DFT results

When PdTe [Fm3̄m, No. 225] (+0.5% equibiaxial strain in (001)) is calculated with optB88-vdW, the average DOS within approximately ±0.2 eV of the Fermi level is 0.662 states/eV per atom, the Fermi velocity averaged over the Fermi surface is 9.054 10⁵ m/s, the strain energy is 0.746 meV atom⁻¹ and the mean biaxial stress (tension positive) is 1.004 GPa.
We ran PBEsol on PdMg₂H₄ [I4/mmm, No. 139] and found that its average DOS within approximately ±0.2 eV of the Fermi level is 0.120 states/eV per atom, its Voigt–Reuss–Hill shear modulus is 44.05 GPa, its modulus of elasticity (Hill average) is 111.5 GPa, its C11 is 129.9 GPa, its C12 is 72.20 GPa and its C13 is 30.12 GPa.
When Al₂Ga₂Lu [I4/mmm, No. 139] (+1% equibiaxial strain in (001)) is calculated with r2SCAN-L, the average DOS within approximately ±0.2 eV of the Fermi level is 0.421 states/eV per atom and the mean biaxial stress (tension positive) is 1.282 GPa.
We ran BLYP on TiCrMo₂N₄ [P3̄m1, No. 164] and found that its average DOS within approximately ±0.2 eV of the Fermi level is 0.499 states/eV per atom.
When Ca4CuO5 [I4/m] (on the lattice of Ca4AgO5) is calculated with SCAN+rVV10, the average DOS within approximately ±0.2 eV of the Fermi level is 0.331 states/eV per atom, the spin polarisation in the vicinity of the Fermi level is -100 % and the maximum spin magnetic moment on a single atom is 0.581 Bohr magnetons.
When Mg₅Na [P6/mmm, No. 191] (lattice fixed to that of SrMg₅) is calculated with LDA, the average DOS within approximately ±0.2 eV of the Fermi level is 0.455 states/eV per atom.
We ran HSE06 on La3Ni2N3P2 [I4/mmm] and found that its average DOS within approximately ±0.2 eV of the Fermi level is 0.232 states/eV per atom.
We ran r²SCAN on CoRu₃Hf₄ [Pmmm, No. 47] (+1% equibiaxial strain in (001)) and found that its average DOS within approximately ±0.2 eV of the Fermi level is 0.371 states/eV per atom, its spin polarisation in the vicinity of the Fermi level is 46.10 % and its maximum spin magnetic moment on a single atom is 1.555 Bohr magnetons.